First-principles data

| crystal | space group | system | theory | remark | result |
|---|---|---|---|---|---|
| trigonal SrGe₄O₉ | P321, trigonal | conduction electrons | r²SCAN + SOC | - | Seebeck coefficient S at T = 900 K and doping concentration 1e+18 cm⁻³ -514 μV/K; Seebeck coefficient S at T = 900 K and doping concentration 1e+19 cm⁻³ -318 μV/K; Seebeck coefficient S at T = 900 K and doping concentration 1e+20 cm⁻³ -141 μV/K |
| monoclinic BiTeO₄ | Cc, monoclinic | - | r2SCAN | signs depend on the cell's orientation | piezoelectric modulus d11 31.8 pC/N; piezoelectric modulus d12 23.1 pC/N; piezoelectric modulus d13 -56.1 pC/N; piezoelectric modulus d15 -3.7 pC/N; piezoelectric modulus d24 11.2 pC/N; piezoelectric modulus d26 1.5 pC/N |
| La5YN6 | C2/m | - | r2SCAN | - | closest Y–N contact distance 2.53 Å; closest La–N contact distance 2.58 Å |
| trigonal Bi₄In₂S₉ | P3̄c1, trigonal | - | r²SCAN+rVV10 | - | 1D u_rms(Bi) at 0 K 0.038 Å; 1D u_rms(In) at 0 K 0.043 Å; 1D u_rms(S) at 0 K 0.057 Å |